DFT results

## Be-doped polar orthorhombic HfO₂ (Pca2₁) with Be on 3.12% of cation sites and charge-compensating vacancies on 1.56% of O sites, (001) film, biaxial strain ε = 0%, one quasi-random cation arrangement in a Hf₃₁BeO₆₃ cell
r2SCAN+rVV10 results
Born effective charge Z* of Be (average): 1.98 e
Born effective charge Z* of Hf (average): 5.19 e
Born effective charge Z* of O (average): -2.58 e

## Be-doped polar orthorhombic ZrO₂ (Pca2₁) with Be on 3.12% of cation sites and charge-compensating vacancies on 1.56% of O sites, zero pressure, one Zr₃₁BeO₆₃ SQS
r2SCAN+rVV10 results
Born effective charge Z* of Be (average): 1.99 e
Born effective charge Z* of Zr (average): 5.36 e
Born effective charge Z* of O (average): -2.67 e